Simulation summary

According to DFT (PBEsol), interstitial C at the Σ3 (111)[1-10] symmetric tilt grain boundary in fluorite NiSi2 (one solute atom per 0.88 nm²) (remark: not checked against measurements) has a segregation energy from an interstitial site in bulk NiSi2 (negative if bound) (most stable site) of -1.55 eV.